Formula; System; Method; Remark; W-W bond length (min) [Å]; Longest W–W bond [Å]; Interatomic distance of the W-C bond (substrate to adsorbate) [Å]; Interatomic distance of the W-Al bond (substrate to adsorbate) [Å]
bare W(110) surface; "surface W atom (bonded to 10 W, and to C and Al of the adsorbate; 0.1 Å above the adsorbate-free surface's top heavy atom) beside intact adsorbed AlMe2Cl, surface coverage 0.88 nm⁻²"; r2SCAN+rVV10; at best metastable, as a reacted form is lower; 2.73; 3.22; 2.51; 2.77